Calculated properties

Task: estimate the r2SCAN meta-GGA result for AgCu2SbSe4 [I-42m, #121] (remark: without LO-TO splitting).
Answer: highest-frequency Γ mode without LO–TO splitting 216 cm^-1

Q: What does HSE06 hybrid DFT give for Zn4S2SeTe [I-42m, #121]?
A: The theoretical band gap is 2.35 eV.

Q: What does WC give for Sc2InAlN4 [P2/m, #10]?
A: The theoretical band gap is 1.35 eV.

Task: estimate the DFT-LDA result for Sr2Zn2BiSbF2 [P4mm, #99] (remark: doubtful: it includes the strain energy of another functional's geometry).
Answer: E_f -1.81 eV/atom

Task: estimate the PET-OMat-S (machine-learned potential) result for Cd2MgZn3Te6 [P1, #1].
Answer: compression modulus 38 GPa

Q: What does BEEF-vdW give for cubic TiS2 (+6.75% shear strain between [110] and [001])?
A: The strain-induced change in total energy is 10.70 meV/atom and the shear stress component is 2.576 GPa.

Task: estimate the HSE06 hybrid DFT result for YPd4Ag [F-43m] (remark: doubtful: it includes the strain energy of another functional's geometry).
Answer: E_f -0.66 eV/atom

Q: What does r2SCAN meta-GGA give for GaAl3As3Sb [Pmm2, #25]?
A: The atomic volume is 24.4 Å3/atom.

Q: What does GGA-PBEsol give for ordered Cs0.5Rb1.5Se [P-4m2, #115]?
A: The harmonic mean of the directional hole effective masses is 2.003 m_0, the VRH shear modulus G is 6.39 GPa, the Young's modulus E in the Hill approximation is 16.79 GPa, the elastic tensor component C11 is 23.29 GPa and the elastic tensor component C12 is 12.11 GPa.

Task: estimate the GGA-PBEsol result for Al3As2Sb [Imm2, #44].
Answer: VRH shear modulus G 35.25 GPa, Young's modulus E in the Hill approximation 89.58 GPa, Poisson's ratio (Voigt–Reuss–Hill average) 0.271, calculated Vickers hardness (empirical relation) 5.323 GPa and polycrystalline longitudinal sound velocity 5.348 km s⁻¹

Task: estimate the MACE-MPA-0 (machine-learned potential) result for ZrGaAl2 [I4/mmm] (at 15 GPa).
Answer: lowest zone-center optical phonon frequency (negative if imaginary) 111.4 cm^-1

Q: What does r²SCAN+D3(BJ)-ATM give for CBiO3 [R-3m]?
A: The atomic volume is 13.5 Å3/atom.